First-principles data

Ca2Rh3Si (R-3m) / DFT (r2SCAN) / Vzz(Si) -3.42 ×10²¹ V/m² / EFG asymmetry parameter η at the Si site 0.00
Cs2PaI8 (C2/m) / r2SCAN+rVV10 / Vzz(Cs) -8.35 ×10²¹ V/m² / EFG asymmetry parameter η at the Cs site 0.67 / abs(CQ) for Cs 0.693 MHz / frequency of the uppermost Cs NQR line 0.141 MHz